Au2CoGe2 in #164 | r2SCAN | cell volume per atom 15.7 Å³/atom
Ir6InSn2B3 in Pmma | r2SCAN | density ρ 15.02 g/cm3 | formation energy ΔEcp relative to the most competing phases 247 meV/atom | atomisation energy per atom 5.87 eV per atom | total density of states (TDOS) at EF 0.34 per eV per atom